Within ωB97M-V//ωB97X-D3(BJ), the reactant complex of the gas-phase ligand exchange Rh(EtCp)(CO)2 + AlH3 → RhH(CO)2 + AlH2(EtCp) (singlet) (remark: not checked against measurements) is found to have an enthalpy at 298 K relative to the separated reactants of -74.1 kJ/mol.

Within r2SCAN-D4//ωB97X-D3(BJ), an intermediate of the gas-phase reaction Ru(C2H5)Cp(CO)2 + SiH3OH → Ru(OSiH3)Cp(CO)2 + C2H6 (singlet, in which the incoming O or N is bound to a CO's carbon; second reactant: a molecular model of a lone silanol, in its smallest model; surface modeled: silica) (remark: not checked against measurements) is found to have an enthalpy at 298 K relative to the separated reactants of 63.4 kJ/mol.

Within r2SCAN-D4//ωB97X-D3(BJ), the reactant adduct in the vapor-phase protolysis step SiBr3OH + H2O → SiBr2(OH)2 + HBr (spin multiplicity 1) (remark: not checked against measurements) is found to have an enthalpy at 298 K relative to the separated reactants of -33.5 kJ/mol.

Within ωB97M-V//ωB97X-D3(BJ), the product complex of the gas-phase ligand exchange PtH(MeCp)(CH3)2 + AlH3 → PtH2(MeCp)(CH3) + AlH2(CH3) (spin multiplicity 1) (remark: not checked against measurements) is found to have an enthalpy at 298 K relative to the separated reactants of -119.3 kJ/mol.

the product-complex minimum on the gas-phase potential energy surface for the protolysis RuF5 + HI → RuF4I + HF (quartet PES) was studied in PBE0-D3(BJ)//ωB97X-D3(BJ) (remark: not checked against measurements), where its enthalpy at 298 K relative to the separated reactants equals -139.4 kJ/mol.

the post-reaction complex of the gas-phase protolysis Sc(N(CH3)2)3 + CH3OH → Sc(N(CH3)2)2(CH3O) + HN(CH3)2 (spin multiplicity 1) was studied in PW6B95-D3(BJ)//ωB97X-D3(BJ) (remark: not checked against measurements), where its enthalpy at 298 K relative to the separated reactants equals -197.4 kJ/mol.

Within PW6B95-D3(BJ)//ωB97X-D3(BJ), the reactant complex of the gas-phase protolysis Hf(OH)2F2 + H2O → Hf(OH)3F + HF (singlet) (remark: not checked against measurements) is found to have an enthalpy at 298 K relative to the separated reactants of -56.9 kJ/mol.

the reactant complex of the gas-phase ligand exchange Pt(CH3)3Cp + AlCl3 → Pt(CH3)2CpCl + Al(CH3)Cl2 (spin multiplicity 1) was studied in ωB97M-V//ωB97X-D3(BJ) (remark: not checked against measurements), where its enthalpy at 298 K relative to the separated reactants equals -88.3 kJ/mol.

an intermediate of the gas-phase protolysis Ru(CH3)Cp(CO)2 + CH3CH2OH → Ru(CH3CH2O)Cp(CO)2 + CH4 (singlet, in which the incoming O or N is bound to a CO's carbon, off the path) was studied in PW6B95-D3(BJ)//ωB97X-D3(BJ) (remark: not checked against measurements), where its enthalpy at 298 K relative to the separated reactants equals 46.2 kJ/mol.

Within r2SCAN-D4//ωB97X-D3(BJ) (ωB97X-V for some structures), the reactant complex of the gas-phase reaction Ru(cymene) + C6H5OH → RuH(OC6H5)(cymene) (triplet; second reactant: a molecular model of a phenolic hydroxyl; surface modeled: an oxidised carbon mask, or a resist; cymene: p-cymene) (remark: not checked against measurements) is found to have an enthalpy at 298 K relative to the separated reactants of -140.7 kJ/mol.

the encounter complex of the gas-phase protolysis RuOF4 + (CH3)3CNH2 → RuO((CH3)3CNH)F3 + HF (spin multiplicity 1) was studied in PBE0-D3(BJ)//ωB97X-D3(BJ) (remark: not checked against measurements), where its enthalpy at 298 K relative to the separated reactants equals -113.1 kJ/mol.

the entrance-channel complex of the gas-phase Ta(CH3)3Cl2 + CF3 → Ta(CH2)(CH3)2Cl2 + CHF3 abstraction (spin-1/2 state) was studied in PBE0-D3(BJ)//ωB97X-D3(BJ) (remark: not checked against measurements), where its enthalpy at 298 K relative to the separated reactants equals -4.2 kJ/mol.